{"formula": "W(110)/monoclinic HfO2(010)/W(110) with an excess of 5.6 O atoms nm⁻²", "case": "interstitial H (3.3 Å into the electrode from the electrode's outer plane; nearest its centre are H at 0.0 Å, W at 1.8 Å and W at 1.8 Å) in a stack", "xc": "PBEsol on r2SCAN geometries", "remark": "atoms' shifts narrowly missed their lab check; one small model of the interface", "initial-state W 4f binding-energy shift caused by the defect (mean over 3 atoms 1.8 Å from the defect's centre) [eV]": 0.10, "initial-state W 4f binding-energy shift caused by the defect (one atom 1.9 Å from the defect's centre) [eV]": 0.11, "initial-state W 4f binding-energy shift caused by the defect (mean over 2 atoms 2.8 Å from the defect's centre) [eV]": 0.05, "initial-state W 4f binding-energy shift caused by the defect (mean over 2 atoms 2.9 Å from the defect's centre) [eV]": 0.05, "initial-state W 4f binding-energy shift caused by the defect (mean over 4 atoms 3.6 Å from the defect's centre) [eV]": 0.02, "initial-state W 4f binding-energy shift caused by the defect (mean over 4 atoms 3.7 Å from the defect's centre) [eV]": 0.02}